Calculated properties

Calculations on the lithium calcium hydride LiCaH3 (No. 167) with DFT-r2SCAN yield a bulk modulus of 38 GPa.

Calculations on the yttrium tantalum carbide YTaC2 (No. 166) with DFT-r2SCAN yield a density of 9.27 g/cm³, an energy above competing phases of -13 meV/atom, a cohesive energy of 7.46 eV/atom and a states at Fermi level of 0.14 per eV per atom.

Calculations on NiSO4 (Cmcm) with PBEsol+DMFT at 600 K yield a share of one kind of magnetic ion in the states at the poorer edge of the gap by DMFT of 68 %.

Calculations on the lanthanum cobalt silicide LaCo9Si4 (No. 140) with DFT-r2SCAN yield an energy of formation of -0.39 eV per atom.

With DFT-r2SCAN, we obtain for the magnesium beryllium nitride Mg2BeN2 (No. 139) an energy of formation of -0.93 eV per atom.

With DFT-r2SCAN, we obtain for the (001) surface of Ni4Pt5 (C2/m) a surface energy of 2.13 J/m².

With diffusion Monte Carlo on cohesion (with LDA's fixed nodes), we obtain for NaCl-type strontium selenide a cohesive energy by diffusion Monte Carlo of 4.49 eV per atom. As measured, it has a cohesive energy of 191 kcal/mol (298 K).

With the relaxation of a second structure type (r2SCAN+rVV10), we obtain for B1 calcium polonide a calculated change of the functional's gap to the zinc-blende form of 0.98 eV and a change of volume to the zinc-blende form of 36.3 %.

Calculations on the (11-26) surface of Fe6Co (R-3m) with DFT-r2SCAN yield a surface energy of 2.70 J/m².

With PBEsol+DMFT at 600 K with a fixed double counting, paramagnetic, we obtain for the hafnium tantalum carbide HfTaC2 (No. 166) a paramagnet's gap by DMFT of 0.0 eV, a mass enhancement by DMFT of 1.03, an electronic heat capacity coefficient γ by DMFT, per formula unit of 2.8 mJ/(mol K²), an instantaneous local moment by DMFT of 1.611 μB and a lasting local moment by DMFT of 0.03 μB.

With DFT-r2SCAN, we obtain for the (211) surface of YBO3 (Pnma) a surface energy of 0.97 J/m².

With r2SCAN, harmonic, we obtain for tetragonal calcium titanate a lowest optical phonon at Γ (negative if imaginary) by r2SCAN of -106 cm⁻¹, a highest phonon at Γ without the LO shift by r2SCAN of 843 cm⁻¹, a lowest phonon among the waves that double the cell (negative if imaginary) by r2SCAN of -94 cm⁻¹, a most imaginary phonon (negative, or 0 if there is none) by r2SCAN of -106 cm⁻¹ and a top of the phonon spectrum by r2SCAN of 843 cm⁻¹.

With DFT-r2SCAN, we obtain for Cd2Ge2Sb3N (No. 5) a shear modulus of 20.3 GPa and a Young's modulus of 55 GPa.

With r2SCAN+rVV10, we obtain for the (310) surface of Ge3SiTe4 (Pm-3m) a surface energy of 0.39 J/m².

Calculations on famatinite-type Cu3SbSe4 with DFT-r2SCAN yield a density of 5.75 g/cm³, an energy above competing phases of -7 meV/atom and a states at Fermi level of 0.25 per eV per atom. Experimentally, Cu3SbSe4 (I-42m) has a density of 5.77 g/cm³.

With r2SCAN+rVV10, we obtain for MgGeAsP (No. 24) a density of 3.64 g/cm³, an energy above competing phases of 18 meV/atom and a cohesive energy of 3.49 eV/atom.